| Formula | Case | Method | Remark | Binding energy of occupied level 7 (counted from the highest, with levels of like energy grouped) [eV] | Binding energy of occupied level 8 (counted from the highest, with levels of like energy grouped) [eV] | Binding energy of occupied level 9 (counted from the highest, with levels of like energy grouped) [eV] | Binding energy of occupied level 10 (counted from the highest, with levels of like energy grouped) [eV] | Binding energy of occupied level 11 (counted from the highest, with levels of like energy grouped) [eV] | Binding energy of occupied level 12 (counted from the highest, with levels of like energy grouped) [eV] |
|---|---|---|---|---|---|---|---|---|---|
| gaseous Si(OMe)3(StBu) | name: (tert-butanethiolato)trimethoxysilane | G0W0@ωB97X-D3(BJ)//ωB97X-D3(BJ) | - | 12.1 | 12.1 | 12.7 | 13.1 | 13.9 | 15.1 |
| gaseous GaMeF | name: fluoro(methyl)gallium | G0W0@ωB97X-D3(BJ)//ωB97X-D3(BJ) | not checked against measurements | 14.8 | 15.3 | 15.6 | 22.7 | 26.7 | 34.6 |
| gaseous LaCl2(OSiMe3) | name: dichloro(trimethylsiloxo)lanthanum | G0W0@ωB97X-D3(BJ)//ωB97X-D3(BJ) | not checked against measurements | 12.7 | 13.7 | 14.0 | 14.5 | 15.9 | 22.1 |
| gaseous P(OEt)3 | name: triethoxyphosphine | G0W0@ωB97X-D3(BJ)//ωB97X-D3(BJ) | - | 12.5 | 13.4 | 13.7 | 13.9 | 14.1 | 14.3 |
| gaseous Ir(C2H4) | name: (ethylene)iridium | G0W0@ωB97X-D3(BJ)//ωB97X-D3(BJ) | not checked against measurements | 9.4 | 9.8 | 11.3 | 13.0 | 15.0 | 15.9 |
| gaseous Rh(acac)(chd) | name: (acetylacetonato)(1,3-cyclohexadiene)rhodium | G0W0@ωB97X-D3(BJ)//ωB97X-D3(BJ) | not checked against measurements | 10.5 | 11.4 | 12.1 | 12.2 | 12.8 | 12.8 |
| gaseous SiMe2(vinyl) | name: dimethyl(vinyl)silicon | G0W0@ωB97X-D3(BJ)//ωB97X-D3(BJ) | not checked against measurements | 13.9 | 14.5 | 14.6 | 15.1 | 16.2 | 19.0 |
| gaseous MoCl3(OiPr) | name: trichloro(isopropoxo)molybdenum | G0W0@ωB97X-D3(BJ)//ωB97X-D3(BJ) | not checked against measurements | 12.2 | 12.5 | 12.6 | 13.2 | 13.3 | 13.4 |